Computed values

Compound, Space group, Case, Method, Remark, Result
bare Ir(111), -, "band of the skeletal bend at CH bonded to two C, Ir and Pt (mixed with the skeletal bend at CH bonded to two C and Pt; the lower in wavenumber of 2 such; one mode per cell) at the reacting site after the step Pt(MeCp)Me3 → C9H15Pt* + H* (Pt(MeCp)Me3 dissociates at a C-H bond of the ring's methyl), 1.0 nm² cell", r2SCAN+rVV10, such values missed their lab check in r2SCAN+rVV10; the product may have lower forms, harm. freq. 484 cm-1; harmonic frequency ω of the deuterated analog (D for H) 462 cm-1
bare (110)-oriented W, -, "band of the Ru-C stretch of C bonded to O, Ru and two W (the lower in wavenumber of 2 such; one mode per cell) at the reacting site after the step Ru(dmbd)(CO)3 → Ru(dmbd)(CO)2* + CO* (dmbd = 2,3-dimethylbutadiene), 1.1 nm² cell", r2SCAN+rVV10, such values missed their lab check in r2SCAN+rVV10; the product may have lower forms, harm. freq. 461 cm-1; harmonic frequency ω of the deuterated analog (D for H) 460 cm-1
α-cristobalite SiO₂(101) surface with 4.9 single silanol groups per nm², -, "band of the O-H stretch of hydrogen-bonded OH bonded to Si (one mode per cell) at the reacting site before the step O-Ru(C5H5)* + HCOOH → O-Ru(O2CH)* + CpH (earlier: RuCp2 binds at O-H and loses Cp as CpH), 1.6 nm² cell", PBEsol, such values missed their lab check in r2SCAN+rVV10, harm. freq. 3278 cm-1
wurtzite ZnO, "P6₃mc, #186", "pair made of a S substitutional on O and a missing Zn atom, charge 0, Cs symmetry, local vibrational mode: the 4th highest of 4 found about its light atoms, in a phonon gap", r²SCAN, "its lab check passed, but had no case like this", harm. freq. 296 cm-1; harmonic frequency with ³⁴S substituted for the defect's ³²S 292 cm-1
"θ_O = 0.5 ML on Mo(110), threefold hollow sites, (2×1)", -, "band of the in-plane vibration of H bonded to three Mo (mixed with the up-and-down vibration of H bonded to three Mo; the higher in wavenumber of 2 such; one mode per cell) at the reacting site after the step H2S → SH* + H* (H2S dissociates at a bond to H), 1.1 nm² cell", r2SCAN+rVV10, such values missed their lab check in r2SCAN+rVV10; the product may have lower forms, harm. freq. 836 cm-1; harmonic frequency ω of the deuterated analog (D for H) 592 cm-1
cubic InP, "F-43m, #216", "O interstitial defect, charge 0, C1 but nearly Cs symmetry, further mode above the host's phonon bands: the only one calculated, largest on a P with 4 In as neighbours", r²SCAN, "the defect has a further local mode, which wasn't calculated", harm. freq. 351 cm-1
zinc-blende AlAs, "F-43m, #216", "pair made of a Si substitutional on Al and a Si substitutional on Al, charge 0, Cs symmetry, local vibrational mode: the 3rd highest of 6 found about its light atoms, mostly of atoms other than the defect's Si and Si, in a phonon gap", r²SCAN, "its lab check passed, but had no case like this; the defect has a further local mode, which wasn't calculated", harm. freq. 317 cm-1; vibrational wavenumber in the harmonic approximation using a cell with 64 sites and a single k point 316 cm-1; ω_harm (both defect Si atoms as ³⁰Si instead of ²⁸Si) 316 cm-1
molybdenite (MoS₂), "P6₃/mmc, #194", "pair made of a Se substitutional on S and a H interstitial defect, 2H polytype, at the measured lattice, charge +1, C3v symmetry, local vibrational mode: the 2nd highest of 2, a bend or wag of H across its bond to S, 2-fold degenerate", r²SCAN, -, harm. freq. 530 cm-1; harmonic mode frequency computed with fewer finite displacements for comparison across exchange-correlation functionals 535 cm-1
2H-WSe2, P63/mmc, "Cl on Se's site next to O on Se's site, 2H polytype, at the measured lattice, charge 0, Cs symmetry, local vibrational mode: the 2nd highest of 4", RPBE, -, vibrational wavenumber in the harmonic approximation using a cell with 72 sites and a single k point 485 cm-1
β-phase Si₃N₄ (0001) surface with areal densities of 6.0 NH₂/nm² and 6.0 NH/nm², -, "loss peak (mostly the bend of NH bonded to two Si) in the infrared difference spectrum (after less before, reacting groups only, field normal to the surface, 20 cm-1 line width) of the step N-H* + HfBr4 → N-HfBr3* + HBr, 1.5 nm² cell", r2SCAN+rVV10, such values missed their lab check in r2SCAN+rVV10; the product may have lower forms, harm. freq. 1230 cm-1
hydroxylated α-Al₂O₃(0001) slab bearing 15.3 bridging OH per square nanometer of surface, -, "band of the Si-O stretch of O bonded to two Al and Si (one mode per cell) at the reacting site after the step O-H* + Si(nPr)Cl3 → O-Si(nPr)Cl2* + HCl, 1.4 nm² cell", r2SCAN+rVV10, such values missed their lab check in r2SCAN+rVV10; the product may have lower forms, harm. freq. 971 cm-1; harmonic frequency ω of the deuterated analog (D for H) 958 cm-1
otherwise H-terminated Si(001)-2×1, -, "band of the symmetric Ge-H stretch of GeH2 bonded to two Ge (one mode per cell) at the reacting site after the step Ge2H6(g) → Ge2H5* + H* (at the two atoms of one dimer (bare Si and bare Ge)), 2.4 nm² cell", rev-vdW-DF2, the product may have lower forms, harm. freq. 2016 cm-1
bare (0001)-oriented Ru, -, "band of the C-H stretch of CH3 bonded to N (the highest in wavenumber of 7 such; 2 modes per cell) at the reacting site after the step Ta(NMe2)5 → Ta(NMe2)4* + NMe2*, 1.0 nm² cell", PBEsol, such values missed their lab check in r2SCAN+rVV10; another conformer than in r2SCAN+rVV10; the product may have lower forms, intensity-weighted harmonic frequency ΣI_iω_i/ΣI_i 3032 cm-1
clean Si0.5Ge0.5(001)-2×1, -, "gain peak (mostly the Si-H stretch of SiH bonded to two Ge and Si) in the infrared difference spectrum (after less before, reacting groups only, field normal to the surface, 20 cm-1 line width) of the step SiH3CH3(g) → SiH2CH3* + H* (at the two atoms of one dimer (bare Si and bare Si)), 2.5 nm² cell", r2SCAN+rVV10, the product may have lower forms, harm. freq. 2152 cm-1
adsorbate-free MgO(100), -, "band of the Si-C stretch of CH3 bonded to Mg and Si (mixed with the symmetric Si-C stretch of CH3 bonded to Si; one mode per cell) at the reacting site after the step SiMe3(NMe2) → SiMe3* + NMe2*, 1.4 nm² cell", HSE06-D3(BJ), such values missed their lab check in r2SCAN+rVV10; the product may have lower forms, harm. freq. 615 cm-1
(-111) facet of monoclinic HfO₂ hydroxylated to 2.3 terminal and 2.3 bridging OH sites per nm², -, "band of the bend of OH bonded to Hf (one mode per cell) at the reacting site before the step OH* + MeSO3H → O3SMe* + H2O, 1.3 nm² cell", rev-vdW-DF2, such values missed their lab check in r2SCAN+rVV10, harm. freq. 679 cm-1